First-principles data

[PBEsol ΔSCF on r²SCAN geometries] diamond cubic Si in Fd-3m, As on Si's site next to Ga on Si's site, charge 0, atom: Si with 3 Si at 2.35 to 2.36 Å and 1 As at 2.40 Å, 2.4 Å from the defect (remark: such values missed their lab check; one k-point can split like atoms by about 0.3 eV; the frozen core may make Si's shifts 10 to 20% too large): Si 2p BE shift vs. pristine crystal = 0.40 eV
[ωB97M-V/SMD//B3LYP-D4] aqueous reaction in which water, with the aid of NH3, breaks the Si-Br bond on post-halogen-etch silicon (modeled as the cluster Si(SiH3)3-Br), 3 more waters included explicitly, 1 mol dm⁻³ etchant, proceeds directly with no adduct (remark: this method missed its lab check): electronic energy of the reactant complex relative to the isolated reactants = -36.2 kJ/mol, electronic energy of the product complex relative to the isolated reactants = -111.6 kJ/mol
[DFT-HSE06] O vacancy with added 2 H near the interface of orthorhombic Hf0.5Zr0.5O2(100) on amorphous SiO2, 0.3 Å beyond interface 1, inside orthorhombic Hf0.5Zr0.5O2 (remark: one site in one model; the passivant doesn't stay bonded at the defect; not checked against measurements): binding energy (positive if bound) relative to 2 separate atoms of interstitial H 2.8 Å into the amorphous SiO2 (Fermi level at the VBM of orthorhombic Hf0.5Zr0.5O2) = 0.01 eV, binding energy (positive if bound) relative to 2 separate atoms of interstitial H 2.8 Å into the amorphous SiO2 (Fermi level at mid-gap of orthorhombic Hf0.5Zr0.5O2) = 0.01 eV
[transition-state theory on RPBE//r²SCAN+rVV10] clean Ru(0001) slab, etch step CH3Cl(g) → CH3 (on 3 Ru) + Cl (on 3 Ru) (CH3Cl breaking its C-Cl bond), 1.01 nm^2 surface supercell (remark: not checked against measurements): log10 of the gas-surface reaction rate per open site in s⁻¹ at 1 Torr and 25 °C, gas phase as the initial state = -14.2, log10 of the gas-surface reaction rate per open site in s⁻¹ at 1 Torr and 250 °C, gas phase as the initial state = -7.3, log10 of the gas-surface reaction rate per open site in s⁻¹ at 1 Torr and 600 °C, gas phase as the initial state = -3.5
[HSE06 on r²SCAN geometries] amorphous In-Ga-Zn-O (In:Ga:Zn = 3:1:1), In atom (bonded to 5 O and 1 H; to 6 O without the defect; 1.93 Å from the defect) at an O vacancy holding two H (charge 0; as two H on metals; the missing O was bonded to 2 In and 2 Zn; nearest metals Zn at 1.9 Å, In at 2.2 Å, Zn at 2.5 Å, In at 2.5 Å and Zn at 3.0 Å) (remark: such values missed their lab check, which had only other elements; a learned potential made the glass): ¹¹⁵In NMR quadrupolar coupling parameter C_Q = -145 MHz
[RPBE//rev-vdW-DF2] Mo(NO) on Mo(321) (remark: the same calculation in rev-vdW-DF2 missed its lab check; a ligand is bound by another atom than usual; some starts fell apart, so it may be short-lived): formation energy referenced to solid Mo and gas-phase NH3, H2O and H2 = 1.59 eV
[HSE06-D3//r²SCAN+rVV10] imidazole adsorbed on 4H-SiC(0001), with one OH on each top Si atom, not dissociated, surface concentration 1.02E14 cm-2 (remark: not checked against measurements; an idealized termination): E_ads (negative for stable adsorption) = -0.50 eV
[HSE06 (relaxed in HSE06)] V_O in amorphous In-Zn-O (In:Zn = 2:1 at. ratio), EF = E_CBM, μ = ½E(O2) (remark: a learned potential made the glass; not checked against measurements): sample-to-sample σ of the lowest-site formation energy plus long-range migration barrier, q = +2 = 0.14 eV
[DFT-r2SCAN] asymmetric 35.4° grain boundary (1 -4 1)/(-11 -4 5) (Σ27) in fluorite AuAl2: circumradius of the largest empty Delaunay sphere through the nuclei = 2.60 angstrom
[CCSD(T)//ωB97X-D3(BJ)] reaction BCl(NH2)2(g) + e⁻ → BCl(NH2)⁺(g) + NH2⁻(g) + e⁻ (remark: not checked against measurements): thermochemical onset at 0 K = 11.61 eV
[rev-vdW-DF2] adsorbed CH3CH2CH2 on Si/Ti-terminated Ti5Si3(0001) (remark: this method missed its lab check; the program warned about an electronic state): E_form using CH4 gas and H2 gas as references = 0.30 eV
[r²SCAN + transition-state theory] interstitial H in amorphous In-Ga-Zn oxide (In:Ga:Zn = 1:3:6), mean over samples (remark: a learned potential made the glass; the activation energy is too high, to judge by measurements): log₁₀ D_eff (cm² s⁻¹) at 100 °C, accounting for trapping in charge state -1, with the Fermi level at the conduction-band minimum = -16.1, log₁₀ D_eff (cm² s⁻¹) at 200 °C, accounting for trapping in charge state -1, with the Fermi level at the conduction-band minimum = -13.0, log₁₀ D_eff (cm² s⁻¹) at 300 °C, accounting for trapping in charge state -1, with the Fermi level at the conduction-band minimum = -11.0, log₁₀ D_eff (cm² s⁻¹) at 400 °C, accounting for trapping in charge state -1, with the Fermi level at the conduction-band minimum = -9.6
[B3LYP-D4/C-PCM with no outer waters] [Zn(C2H3N)(H2O)5]2+ cation in aqueous media, octahedral, singlet, ligand bound by 1 N; ligand, in any protonation state: acetonitrile: highest harmonic frequency = 3825 cm^-1
[LAK on r²SCAN geometries] a-Ga-Zn-O (cation ratio Ga:Zn = 1:2), Zn atom (bonded to 4 O and 1 H; to 5 O without the defect; 1.66 Å from the defect) at an O vacancy holding one H (charge -1; as H on metal; the missing O was bonded to 2 Ga and 1 Zn; nearest metals Ga at 1.6 Å, Ga at 1.7 Å, Zn at 2.1 Å, Zn at 2.6 Å and Zn at 3.5 Å) (remark: such values missed their lab check; a learned potential made the glass; metals trap two of the electrons, and in HSE06 such forms are almost never as stable as charge +1): nuclear quadrupole coupling constant C_Q of ⁶⁷Zn = 22.9 MHz
[r²SCAN+rVV10] a-SiO2 (4.1 OH/nm²), reaction O-[C4H12NSi]* + WF6 → O-WF5* + [C4H12NSi]F at a full inhibitor layer of bis(dimethylamino)dimethylsilane (bound by SiMe2(NMe2)2 + H* → SiC4H12N* + C2H7N; 2.1 per nm²), less one molecule per cell,, simulation cell cross-section 1.45 nm² (remark: not checked against measurements; one patch of a glass that a learned potential made; the reference layer relaxed to a lower form; the slab has a lower form): ΔETS (vs. separated reactants) = 1.52 eV, activation barrier from the adsorbed state = 1.97 eV, E(adsorbed products) − E(separated reactants) = 0.12 eV, overall reaction energy, separated reactants to separated products = 0.08 eV
[DFT-PBEsol] cobalt monoaluminide in #221, freestanding NW (wire axis ∥ [111], D = 0.84 nm), 24 atoms/cell, cell formula Al12Co12: fractional coordination loss 1 − ⟨Z⟩/Z_bulk of the ideal cut (neighbors within 2.93 Å) = 29 %, fraction of undercoordinated atoms in the ideal bulk-cut structure = 75 %
[DFT-r2SCAN] Al substituting for Ni at the Σ3 (112)[1-10] symmetric tilt grain boundary in NiAl with the CsCl structure, antisite areal density 1/0.80 nm⁻² (remark: not checked against measurements): E_seg,min (from a substitutional site in bulk NiAl, negative if bound) = -0.50 eV
[r²SCAN+rVV10] clean TiN(100) surface, reaction [C5H9O2]* + MoO2Cl2 → Cl* + [C5H9O2]MoO2Cl* at a full inhibitor layer of pivalic acid (bound by tBuCOOH → C5H9O2* + ½ H2; 3.9 per nm²), simulation cell cross-section 1.78 nm² (remark: not checked against measurements; from a constrained structure, not a true saddle; its electronic state is in doubt; the adsorbed precursor is ionized, so this holds only at about one per cell; the reference layer relaxed to a lower form): activation barrier from the adsorbed state = 3.11 eV
[r²SCAN with semicore states] amorphous In-Ga-Zn-O (In:Ga:Zn = 1:1:2), O atom (bonded to 1 In and 3 Zn at 1.88 to 2.38 Å), non-defective cell, melt-quench realization 6 (remark: such values missed their lab check; a learned potential made the glass): ¹⁷O quadrupolar coupling constant C_Q = 1.11 MHz
[r²SCAN+rVV10//rev-vdW-DF2] adsorbed CH3CHC on Al-terminated Al3Ta(110) (remark: the same calculation in rev-vdW-DF2 missed its lab check): E_form using CH4 gas and H2 gas as references = 3.35 eV
[r²SCAN ΔSCF on r²SCAN+rVV10 geometries] hydrogen-passivated Si0.5Ge0.5(100)-2×1 surface (one H on each dimer atom), O atom (bonded to 2 Si of the surface) of adsorbed atomic O, adsorption density 0.82 nm⁻² (remark: not checked against measurements; one random arrangement of the alloy; a bond of the surface opens): O 1s binding energy shift relative to O bonded to 2 H in gas-phase H2O = -4.04 eV, initial-state term of ΔEB(O 1s) relative to O attached to 2 H in H2O gas = 0.27 eV, final-state contribution to the O 1s core-level shift relative to O bonded to 2 H in gas-phase H2O = -4.31 eV
[DD-r²SCAN] β-trisilicon tetranitride, zirconium-on-silicon substitution (ZrSi), total magnetic moment 0 μB for q = 0 and 1 μB for q = -1 (remark: such values missed their lab check): vertical luminescence energy for conduction-band electron capture, initial defect charge 0 = 1.09 eV, E_abs for electron photoemission to the conduction band from q = -1 (vertical) = 2.88 eV, photon energy of vertical emission on hole capture at charge -1, if radiative = 4.08 eV, vertical photoionisation energy for hole release from charge state 0 = 5.86 eV
[LAK + Boltzmann transport with a constant relaxation time] BaMg2Pb2 in #129, r2SCAN-relaxed structure (remark: the same calculation in r2SCAN missed its lab check on Hall coefficients for a constant mean free path; the mean Hall coefficient's sign depends on the scattering that is assumed; so anisotropic that a polycrystal's value can lie far from the mean): ordinary RH (B ∥ a, B → 0, 295 K) = -4.32 ×10⁻¹⁰ m³/C, low-field ordinary Hall coeff. (295 K, B ∥ c, n-type negative) = 0.721 ×10⁻¹⁰ m³/C, orientation-averaged normal Hall coefficient at 295 K (low field, negative for n-type conduction) = -2.64 ×10⁻¹⁰ m³/C
[HSE06 on r²SCAN+rVV10 geometries] La/Al co-doped Hf0.5Zr0.5O2 (3.12/3.12 cat.%, antipolar o-phase, Pbca) with 1.56% of its O sites vacant for charge balance, fully relaxed, single Hf15Zr15LaAlO63 SQS (remark: not checked against measurements): total energy relative to the ferroelectric orthorhombic phase (Pca21) = -12.2 meV per formula unit